AgHgO2 (C2/m, monoclinic), neutral O vacancy (V_O) by r2SCAN meta-GGA -> vacancy-induced Δμ_tot 0.02 μ_B
Mg3MnTe4 (I-42m, tetragonal), neutral Te vacancy (V_Te) by r²SCAN+rVV10 -> vacancy-induced Δμ_tot 0.00 μ_B
Mg2ZrN2 (P-3m1, trigonal), neutral N vacancy (V_N) by r²SCAN+rVV10 -> vacancy-induced Δμ_tot 0.00 μ_B
Li2Nb4O11 (C2/c, monoclinic), neutral O vacancy (V_O) by r2SCAN meta-GGA -> vacancy-induced Δμ_tot 0.00 μ_B
Li2MgGeO4 (lithium magnesium germanate) (Pmn21, orthorhombic), neutral Mg vacancy (V_Mg) by r2SCAN meta-GGA -> vacancy-induced Δμ_tot 2 μ_B
Sr2Hf3O8 (C2/m, monoclinic), neutral Hf vacancy (V_Hf) by B3LYP -> vacancy-induced Δμ_tot 0.00 μ_B
Ba2Ag12In7 (P-6, hexagonal), neutral Ba vacancy (V_Ba) by r2SCAN meta-GGA -> vacancy-induced Δμ_tot 0.00 μ_B
CaPtAl3 (I4mm, tetragonal), neutral Al vacancy (V_Al) by r2SCAN meta-GGA -> vacancy-induced Δμ_tot 0.00 μ_B
cobalt blue (CoAl2O4), neutral O vacancy (V_O) by r²SCANh -> vacancy-induced Δμ_tot 0.00 μ_B
NaLaPdO3 (P-1), neutral O vacancy by r2SCAN meta-GGA -> vacancy-induced Δμ_tot 0.00 μ_B
Mn3InN (Pm-3m, cubic), neutral N vacancy (V_N) by GGA-PBEsol -> vacancy-induced Δμ_tot 0.01 μ_B
Sc4HfN5 (I4/m, tetragonal), neutral N vacancy (V_N) by r2SCAN meta-GGA -> vacancy-induced Δμ_tot 0.00 μ_B